First-principles data

Formula, Symmetry, Method, Density of states at the Fermi level [per eV per atom]
Hf-Fe-Ni compound Hf4FeNi, I422, r2SCAN meta-GGA, 0.96